| crystal | space group | case | functional | result | observed |
|---|---|---|---|---|---|
| WTeMo2O12 | P4 | - | r2SCAN | lattice parameter a 5.229 angstrom; c-axis lattice parameter 7.703 angstrom; density ρ 5.482 g cm⁻³; mean nearest-neighbour distance 1.849 angstrom; minimum first-shell distance around Te 1.896 angstrom; largest Te–ligand distance in the first coordination shell 1.958 angstrom | - |
| CoPtNi | P3m1 | +1.5% uniaxial strain along [11-20] | PBEsol | lattice parameter a 2.617 angstrom; c-axis lattice parameter 6.190 angstrom; density ρ 14.01 g cm⁻³; mean nearest-neighbour distance 2.480 angstrom; minimum first-shell distance around Ni 2.412 angstrom; largest Ni–ligand distance in the first coordination shell 2.657 angstrom | - |
| Bi1 S2 | No. 12 | +1.6% uniaxial strain along [100] | PBEsol | lattice parameter a 16.01 angstrom; lattice constant b 3.968 angstrom; c-axis lattice parameter 11.25 angstrom; density ρ 6.495 g cm⁻³; mean nearest-neighbour distance 2.456 angstrom; minimum first-shell distance around S 2.057 angstrom | - |
| O3 W1 | No. 63 | - | r2SCAN | lattice parameter a 5.468 angstrom; lattice constant b 5.495 angstrom; c-axis lattice parameter 7.480 angstrom; density ρ 6.851 g cm⁻³; mean nearest-neighbour distance 1.811 angstrom | O3 W1 (P21/c): density 7.16 g/cm³ (crystalline, approximate) |